| crystal | symmetry | theory | volume [Å³/atom] |
|---|---|---|---|
| SnCs2Br2F4 | I4/mmm, tetragonal | r2SCAN+rVV10 | 24.6 |
| CrK4Br6 | C2/c, monoclinic | r2SCAN+U+rVV10 | 31.6 |
| lithium gadolinium tungstate | P2/c, monoclinic | r2SCAN | 12.4 |
| Al3CuLa4 | P4/mmm, tetragonal | r2SCAN | 26.8 |